Calculated properties

[PBEsol, Reuss's bound at 300 K] Tl4TbNa3 (No. 119): BR (300 K, PBEsol) = 30.7 GPa
[PBEsol, Reuss's bound at 300 K] Tl2CuMg3Ca3 (No. 189): BR (300 K, PBEsol) = 36.7 GPa
[PBEsol, Reuss's bound at 300 K] NiSi2AsP2 (No. 44): BR (300 K, PBEsol) = 102.1 GPa